Q: What does sX-LDA give for the SrCaNF(11-20) surface (space group R3m) (7.2 Å film)?
A: The computed band gap is 1.01 eV.

Q: What does WC give for Cs2TlH3F6 (space group C2/m)?
A: The volume is 21.3 Å³/atom.